DFT results

Cl1 Cs2 I5 Pa1 (I4mm, tetragonal)
functional: r2SCAN+rVV10
computed E$_g$: 1.18 eV